Formula  System  Theory  Remark  avg. Cu-N bond length, deposit–substrate [Å]
fcc Cu(111) with a N coverage of 5.6 atoms/nm², randomly deposited and annealed  mean of 2 samples, 89 Å² surface cell  r2SCAN  some of the deposited atoms didn't stay  1.92